Simulation summary

Calculations on a P atom occupying a Se lattice site (P_Se) (site 1 of 5) in trigonal MoW3S3Se5 (space group P3m1) (1 of 15 replaced) with LDA yield a calculated width of the largest electronic gap close to E_F of 0.274 eV and a calculated highest occupied to lowest unoccupied eigenvalue gap of 0.000 eV.
With r2SCAN, we obtain for neutral antisite In on the Al sublattice (In_Al) (site 3 of 3) in monoclinic ordered In0.4Al0.6As (space group Cm) (periodic cell with 30 atoms) a calculated width of the largest electronic gap close to E_F of 1.354 eV and a calculated highest occupied to lowest unoccupied eigenvalue gap of 1.354 eV.
Calculations on a Co atom occupying a Sn lattice site (Co_Sn) in kesterite CZTS (1 of 5 replaced) with N12-SX yield a calculated width of the largest electronic gap close to E_F of 1.115 eV, a calculated highest occupied to lowest unoccupied eigenvalue gap of 0.000 eV, a total spin magnetic moment of the cell of 1 μB and a maximum spin magnetic moment on a single atom of 2.166 μB.
Calculations on orthorhombic lead tetraborate (space group Pmn21) with B3PW91 yield a calculated width of the largest electronic gap close to E_F of 5.978 eV and a calculated highest occupied to lowest unoccupied eigenvalue gap of 5.978 eV.
Calculations on a Sn atom occupying a Sb lattice site (Sn_Sb) (site 1 of 4) in rhombohedral Al8PAs3Sb4 (space group R3m) (Sn doping level: 8.33%) with HSE06 (remark: doubtful) yield a calculated width of the largest electronic gap close to E_F of 0.741 eV, a total spin magnetic moment of the cell of 0.000 μB and a maximum spin magnetic moment on a single atom of 0.000 μB.
Calculations on a Te atom occupying a Se lattice site (Te_Se) (site 4 of 5) in trigonal ordered HfS0.75Se1.25 (space group P3m1) (1 of 20 replaced) with HSE06+D3(BJ) yield a calculated width of the largest electronic gap close to E_F of 0.746 eV and a calculated highest occupied to lowest unoccupied eigenvalue gap of 0.746 eV.
With HSE06, we obtain for orthorhombic silver chromium titanium sulfide AgCrTiS4 (space group I212121) a calculated width of the largest electronic gap close to E_F of 0.593 eV, a calculated highest occupied to lowest unoccupied eigenvalue gap of 0.593 eV and a maximum spin magnetic moment on a single atom of 2.917 μB.
With r2SCAN, we obtain for Al substituting for B in Rb2B2Se7 (space group P-1) (1 in 8) a calculated width of the largest electronic gap close to E_F of 2.100 eV and a calculated highest occupied to lowest unoccupied eigenvalue gap of 2.100 eV.